DFT results

monoclinic GaK3P2 in C2/c
functional: PET-OMat-S (machine-learned potential)
atomic volume: 37.8 Å³ per atom